Calculated properties

[r2SCAN+rVV10 with HSE06 band edges] Pna21 MgGeN2(120) deposited on Cmcm KCuO2(110): valence band discontinuity ΔE_v (positive if higher in the film) = 1.27 eV, conduction band discontinuity ΔE_c (positive if higher in the film) = 2.49 eV
[r2SCAN+rVV10 with HSE06 band edges] F-43m BAs(100) deposited on Fm-3m CsH(100), lattice match 2: valence band discontinuity ΔE_v (positive if higher in the film) = -0.0271 eV, conduction band discontinuity ΔE_c (positive if higher in the film) = -1.49 eV
[r2SCAN+rVV10 with HSE06 band edges] P-3m1 SnS2(0001) deposited on Cmce KO(111): valence band discontinuity ΔE_v (positive if higher in the film) = -1.05 eV, conduction band discontinuity ΔE_c (positive if higher in the film) = -3.00 eV
[r2SCAN+rVV10 with HSE06 band edges] P-4m2 AlInP2(100) [zincblende (110)] deposited on I4/mmm Ba2ZnN2(001): valence band discontinuity ΔE_v (positive if higher in the film) = -1.44 eV, conduction band discontinuity ΔE_c (positive if higher in the film) = -0.437 eV
[r2SCAN+rVV10 with HSE06 band edges] Fm-3m BaF2(110) deposited on P3121 B2O3(01-11): valence band discontinuity ΔE_v (positive if higher in the film) = -0.175 eV, conduction band discontinuity ΔE_c (positive if higher in the film) = 0.145 eV
[r2SCAN+rVV10 with HSE06 band edges] Pm-3m RbMnF3(100) deposited on Pm-3m BaSnO3(100): valence band discontinuity ΔE_v (positive if higher in the film) = 0.220 eV, conduction band discontinuity ΔE_c (positive if higher in the film) = 3.12 eV
[r2SCAN+rVV10 with HSE06 band edges] Fm-3m MgSe(100) deposited on Fd-3m Ge(110), lattice match 4: valence band discontinuity ΔE_v (positive if higher in the film) = -2.13 eV, conduction band discontinuity ΔE_c (positive if higher in the film) = -0.262 eV
[r2SCAN+rVV10 with HSE06 band edges] Fd-3m Ge(110) deposited on Ama2 Sr2SnS4(010): valence band discontinuity ΔE_v (positive if higher in the film) = 1.67 eV, conduction band discontinuity ΔE_c (positive if higher in the film) = -1.24 eV
[r2SCAN+rVV10 with HSE06 band edges] Cmc21 Ge2ON2(100) deposited on F-43m SiGe(110), lattice match 2: valence band discontinuity ΔE_v (positive if higher in the film) = -2.42 eV, conduction band discontinuity ΔE_c (positive if higher in the film) = 1.03 eV
[r2SCAN+rVV10 with HSE06 band edges] Fm-3m SrF2(110) deposited on F-43m InP(100), lattice match 4: valence band discontinuity ΔE_v (positive if higher in the film) = -5.29 eV, conduction band discontinuity ΔE_c (positive if higher in the film) = 2.40 eV; vs expt.: the interface of SrF2 with InP: valence band offset 6.4 eV (in size, (001) face, photoemission), conduction band offset 3.46 eV (in size, (001) face, photoemission)
[r2SCAN+rVV10 with HSE06 band edges] I-42d AgInS2(101) deposited on I-42d CuInSe2(101): valence band discontinuity ΔE_v (positive if higher in the film) = -0.624 eV, conduction band discontinuity ΔE_c (positive if higher in the film) = 0.0879 eV
[r2SCAN+rVV10 with HSE06 band edges] I-42d SiO2(100) on Fm-3m HfO2(110): valence band discontinuity ΔE_v (positive if higher in the film) = -0.660 eV, conduction band discontinuity ΔE_c (positive if higher in the film) = 1.74 eV